Simulation summary

[r²SCAN] Ca2Mg5Pt3 (Cmc21): n(Pt 5d) per atom summed over filled states = 9.6, DOS-weighted average of E − E_F over occupied Pt 5d states = -3.21 eV
[r²SCAN] hexagonal ZrTiSnC (P6₃mc): n(Zr 4d) per atom summed over filled states = 3.0, DOS-weighted average of E − E_F over occupied Zr 4d states = -2.89 eV, n(Ti 3d) per atom summed over filled states = 2.8, DOS-weighted average of E − E_F over occupied Ti 3d states = -2.52 eV, n(Sn 5s) per atom summed over filled states = 1.5, DOS-weighted average of E − E_F over occupied Sn 5s states = -7.70 eV
[r²SCAN] orthorhombic LaYPd₄Ga₂ (Pmc2₁): n(La 5d) per atom summed over filled states = 2.1, DOS-weighted average of E − E_F over occupied La 5d states = -2.58 eV, n(La 4f) per atom summed over filled states = 0.2, DOS-weighted average of E − E_F over occupied La 4f states = -2.16 eV, n(Y 4d) per atom summed over filled states = 1.8, DOS-weighted average of E − E_F over occupied Y 4d states = -2.53 eV
[r²SCAN+rVV10] CaTcCl6 (C2/m): n(Tc 4d) per atom summed over filled states = 5.1, Tc 4d-band center vs. VBM (occupied states) = -2.74 eV, n(Cl 3p) per atom summed over filled states = 5.5, Cl 3p-band center vs. VBM (occupied states) = -1.99 eV
[r²SCAN] SrMgB2O5 (P21/c): n(B 2p) per atom summed over filled states = 1.1, B 2p-band center vs. VBM (occupied states) = -4.24 eV, n(O 2p) per atom summed over filled states = 5.1, O 2p-band center vs. VBM (occupied states) = -2.48 eV
[r²SCAN] Sc6Co5Ga (Immm): n(Sc 3d) per atom summed over filled states = 2.0, DOS-weighted average of E − E_F over occupied Sc 3d states = -1.78 eV, n(Co 3d) per atom summed over filled states = 7.8, DOS-weighted average of E − E_F over occupied Co 3d states = -1.91 eV, n(Ga 4s) per atom summed over filled states = 1.3, DOS-weighted average of E − E_F over occupied Ga 4s states = -6.64 eV
[r²SCAN+rVV10] orthorhombic La₂ZnTe (Cmcm): n(La 5d) per atom summed over filled states = 2.3, DOS-weighted average of E − E_F over occupied La 5d states = -1.92 eV, n(La 4f) per atom summed over filled states = 0.1, DOS-weighted average of E − E_F over occupied La 4f states = -1.66 eV, n(Zn 3d) per atom summed over filled states = 9.9, DOS-weighted average of E − E_F over occupied Zn 3d states = -6.98 eV
[r²SCAN+rVV10] monoclinic Na₃Cd₂NpSe₆ (C2/m): n(Cd 4d) per atom summed over filled states = 10, Cd 4d-band center vs. VBM (occupied states) = -7.90 eV, n(Np 6d) per atom summed over filled states = 2.5, n(Np 5f) per atom summed over filled states = 4.0, Np 5f-band center vs. VBM (occupied states) = -1.07 eV, n(Se 4p) per atom summed over filled states = 4.9
[r²SCAN] orthorhombic ScPtAlSi (Cmc2₁): n(Si 3p) per atom summed over filled states = 3.0, DOS-weighted average of E − E_F over occupied Si 3p states = -4.48 eV
[r²SCAN] tetragonal Sc₂HfGa₉ (P4/mmm): n(Sc 3d) per atom summed over filled states = 2.1, DOS-weighted average of E − E_F over occupied Sc 3d states = -2.36 eV, n(Hf 5d) per atom summed over filled states = 3.3, DOS-weighted average of E − E_F over occupied Hf 5d states = -3.03 eV, n(Ga 4s) per atom summed over filled states = 1.1, DOS-weighted average of E − E_F over occupied Ga 4s states = -6.56 eV
[r²SCAN] tetragonal Mg₅RhAu₄ (P4/mmm): n(Rh 4d) per atom summed over filled states = 8.9, DOS-weighted average of E − E_F over occupied Rh 4d states = -2.04 eV, n(Au 5d) per atom summed over filled states = 9.8, DOS-weighted average of E − E_F over occupied Au 5d states = -5.10 eV
[r²SCAN+U] CrP3O9 (P21/c): n(Cr 3d) per atom summed over filled states = 4.0, Cr 3d-band center vs. VBM (occupied states) = -2.07 eV, n(P 3p) per atom summed over filled states = 1.1, P 3p-band center vs. VBM (occupied states) = -6.42 eV, n(O 2p) per atom summed over filled states = 4.9, O 2p-band center vs. VBM (occupied states) = -3.80 eV
[r²SCAN+U] La4CuNiO8 (C2/m): n(Ni 3d) per atom summed over filled states = 8.2, Ni 3d-band center vs. VBM (occupied states) = -2.94 eV, n(O 2p) per atom summed over filled states = 4.9, O 2p-band center vs. VBM (occupied states) = -2.81 eV
[r²SCAN+rVV10] monoclinic HgTcO₄F (C2/m): n(Hg 5d) per atom summed over filled states = 9.8, Hg 5d-band center vs. VBM (occupied states) = -4.20 eV, n(Tc 4d) per atom summed over filled states = 4.2, Tc 4d-band center vs. VBM (occupied states) = -4.80 eV, n(O 2p) per atom summed over filled states = 4.7, O 2p-band center vs. VBM (occupied states) = -2.55 eV
[r²SCAN] monoclinic Sr₂Ir₂Ga₂B (C2/m): n(B 2p) per atom summed over filled states = 2.4, DOS-weighted average of E − E_F over occupied B 2p states = -3.29 eV
[r²SCAN] ZrNbSn (I4/mmm): n(Sn 5p) per atom summed over filled states = 3.0, DOS-weighted average of E − E_F over occupied Sn 5p states = -2.76 eV
[r²SCAN] MgNb3S6 (P6322): n(Nb 4d) per atom summed over filled states = 4.1, n(S 3p) per atom summed over filled states = 4.6, DOS-weighted average of E − E_F over occupied S 3p states = -3.62 eV
[r²SCAN] monoclinic IrZn (C2/m): n(Ir 5d) per atom summed over filled states = 8.3, DOS-weighted average of E − E_F over occupied Ir 5d states = -2.96 eV, n(Zn 3d) per atom summed over filled states = 10, DOS-weighted average of E − E_F over occupied Zn 3d states = -7.33 eV
[r²SCAN] monoclinic Ti₃NSe₃ (P2₁/m): n(Ti 3d) per atom summed over filled states = 2.6, DOS-weighted average of E − E_F over occupied Ti 3d states = -2.79 eV, n(N 2p) per atom summed over filled states = 4.2, DOS-weighted average of E − E_F over occupied N 2p states = -5.51 eV, n(Se 4p) per atom summed over filled states = 4.5, DOS-weighted average of E − E_F over occupied Se 4p states = -3.42 eV
[r²SCAN] monoclinic Cu₃Zn₄Al (C2/m): n(Cu 3d) per atom summed over filled states = 9.8, DOS-weighted average of E − E_F over occupied Cu 3d states = -3.83 eV, n(Zn 3d) per atom summed over filled states = 10, DOS-weighted average of E − E_F over occupied Zn 3d states = -8.08 eV, n(Al 3p) per atom summed over filled states = 3.0, DOS-weighted average of E − E_F over occupied Al 3p states = -4.38 eV
[r²SCAN+U] BaFe2O(BO3)2 (R32): n(O 2p) per atom summed over filled states = 5.1, O 2p-band center vs. VBM (occupied states) = -2.60 eV
[r²SCAN] hexagonal MoCrGaC (P6̄m2): n(Mo 4d) per atom summed over filled states = 5.1, DOS-weighted average of E − E_F over occupied Mo 4d states = -3.45 eV, n(Cr 3d) per atom summed over filled states = 5.0, DOS-weighted average of E − E_F over occupied Cr 3d states = -2.55 eV, n(Ga 4s) per atom summed over filled states = 1.1, DOS-weighted average of E − E_F over occupied Ga 4s states = -6.73 eV
[r²SCAN+rVV10] monoclinic RbPaI₆ (C2/m): n(Rb 4p) per atom summed over filled states = 6.0, Rb 4p-band center vs. VBM (occupied states) = -10.65 eV, n(Pa 6d) per atom summed over filled states = 2.8, n(Pa 5f) per atom summed over filled states = 1.7, Pa 5f-band center vs. VBM (occupied states) = -1.15 eV, n(I 5p) per atom summed over filled states = 5.2
[r²SCAN+rVV10] rhombohedral Na₂TlAsCl₆ (R3): n(Cl 3p) per atom summed over filled states = 5.5, Cl 3p-band center vs. VBM (occupied states) = -2.29 eV